DFT results

Within r2SCAN, La2YSbP (space group Pmc2_1) is found to have an energy of formation of -1.3 eV per atom. Within HSE06, Sr2Ca2Sn3PbTe8 (space group C2/m) is found to have an energy of formation of -1.1 eV per atom. TiTaNi2Si2 (space group Amm2) was studied in PBEsol, where its energy of formation equals -0.4 eV per atom. Co2PdNi2 (space group I4/mmm) was studied in PET-OMat-S (machine-learned potential), where its energy of formation equals 0.0 eV per atom.